Simulation summary

When the gas–solid reaction PtF6(g) + 3 (CH3)3CNH2(g) → Pt(s) + 3 CH3C(CH2)NH2(g) + 3/2 C2H4(g) + 6 HF(g), written per PtF6 molecule is calculated with ωB97M-V with measured sublimation enthalpies (remark: this method missed its lab check), the 298 K reaction enthalpy is -6.10 eV.
When the Ba_Mo defect in 2H-molybdenum(IV) selenide is calculated with r2SCAN+rVV10 (remark: this charge state isn't settled), the d_min(Ba–Se), q = -3 is 2.88 Å and the Ba off-site displacement, q = -3 is 0.04 Å.
When a Si atom (bonded to H and 3 C) of intact adsorbed SiHMe3 on am-Al2O3 with a surface F concentration of 7.2 at./nm² (adsorption density 0.90 nm⁻²) is calculated with PBEsol ΔSCF on r2SCAN+rVV10 geometries (remark: not checked against measurements; one small patch, and a learned potential made the glass; the surface is metastable, as it has a lower form), the core-level Si 2p3/2 binding-energy shift (relative to Si bonded to H and 3 C in gaseous SiHMe3) is 0.94 eV.
We ran r2SCAN+rVV10 on a wurtzite-structured Zn0.67Mg0.33O(0001) thin film with zirconium (0001) top and bottom electrodes shorted together (8 cation planes thick, ordered alloy with zigzag chains of the rarer cation, hcp Zr strained to fit the film, single domain, at the interface that the polarization points toward) (remark: not checked against measurements; an interface reacted; the film reconstructed here) and found that its area-normalised count of contacts from film oxygen to electrode zirconium is 55.1 per nm², its length of the shortest contact between oxygen in the film and zirconium in the electrode is 2.07 Å, its mean contact distance d(O_film–Zr_electrode) is 2.26 Å, its area-normalised count of contacts from film zinc to electrode zirconium is 22.0 per nm², its length of the shortest contact between zinc in the film and zirconium in the electrode is 2.78 Å and its mean contact distance d(Zn_film–Zr_electrode) is 2.93 Å.
When OH adsorbed at the bare WC(0001) surface terminated by W atoms (coverage 1.14 × 10¹⁴ cm⁻², molecular state) is calculated with r2SCAN+rVV10 (remark: at best metastable, as a reacted form is lower in r2SCAN+rVV10), the E_def,surf is 0.08 eV, the adsorbate distortion energy is 0.01 eV, the interaction energy (E_int) of the distorted fragments, adsorbate and surface is -4.96 eV, the non-local dispersion part of the adsorption energy is -0.16 eV, the ΔZPE_ads is 0.15 eV and the maximum adsorbate vibrational wavenumber (harmonic approximation) is 3795 cm^-1.
When the reaction CH3N(CH3)CH2CHN(CH3)CH3* → CH3N(CH3)CHCH2* + N(CH3)2* on Ni/Si-terminated NiSi(010) (axes b < a < c) is calculated with harmonic transition-state theory on RPBE//rev-vdW-DF2, the 200 °C forward rate constant, log10(k/s⁻¹) is 1.7, the 300 °C forward rate constant, log10(k/s⁻¹) is 3.9, the 400 °C forward rate constant, log10(k/s⁻¹) is 5.5 and the common logarithm of the rate constant of the back reaction in s⁻¹ per site, at 300 °C and unit coverages is -6.4.
When an O atom (bonded to 3 Ga; 2.60 Å from the defect) at an O vacancy holding two H (charge +2; as one H on metal and a hydroxyl; the missing O was bonded to 2 Ga and 1 Zn; nearest metals Ga at 1.7 Å, Ga at 1.9 Å, Zn at 2.3 Å, Zn at 2.7 Å and Ga at 3.4 Å) in amorphous Ga-Zn oxide (Ga:Zn = 1:1) is calculated with HSE06 on r2SCAN geometries (remark: such values missed their lab check; a learned potential made the glass), the NQCC C_Q for ¹⁷O is 4.61 MHz.
When Ga_Al-Ge_Al in wurtzite aluminium nitride (charge 0, spin 1/2, about Cs symmetry, nucleus: N with 3 Al at 1.86 to 1.89 Å and 1 Ge at 1.99 Å, 1.99 Å from the atom with the most spin) is calculated with HSE06 (remark: this charge is never the stable one), the isotropic hyperfine parameter A_iso of ¹⁴N is 72.0 MHz, the nitrogen-14 anisotropic hyperfine parameter (A∥ − a)/2 is 5.54 MHz, the ¹⁴N NQCC is 1.42 MHz, the asymmetry parameter of the electric-field-gradient (EFG) tensor is 0.27, the integrated spin magnetization in the atom's Voronoi volume is 0.131 electrons and the s-orbital spin population in the atom's PAW sphere is 0.023 electrons.